Computed values

Within r2SCAN meta-GGA, TiNbO2 [R-3m] is found to have a maximum atomic magnetic moment μ_max of 0.07 μ_B, a μ_0M of 0.03 T and an unsigned degree of spin polarisation at E_F of 21 %.

rhombohedral Cd2MnWO6 [R3] was studied in r2SCAN+U, where its maximum atomic magnetic moment μ_max equals 4.14 μ_B, its μ_0M equals 0.00 T and its energetic preference for ferromagnetism over the lowest-lying alternative ordering equals -1 meV per magnetic atom.

Within r2SCAN meta-GGA, orthorhombic SrCa2AsN [Pnma] is found to have a cell volume per atom of 23.0 Å3/atom.

half-Heusler ZrPdPb was studied in r2SCAN meta-GGA, where its cell volume per atom equals 22.2 Å3/atom.